First-principles data

r²SCAN predicts that rhombohedral CaAg3Sn3 [R-3, no. 148] has an average QTAIM charge of Ca of 1.39 e, an average QTAIM charge of Ag of -0.30 e and an average QTAIM charge of Sn of -0.16 e.
r²SCAN+rVV10 predicts that CsPbPuI6 [P312] has an on-site magnetic moment m_Pu of 4.93 μ_B.
r²SCAN+rVV10 gives triclinic KPH2Cl8 [P-1, no. 2] an electron effective mass of 3.10 m_0.
r²SCAN predicts that monoclinic Sc2ZrTiN4 [P2/m, no. 10] has an average Bader volume per Sc atom of 8.7 Å3, an average Bader volume per Zr atom of 10.7 Å3, an average Bader volume per Ti atom of 8.3 Å3 and an average Bader volume per N atom of 13.0 Å3.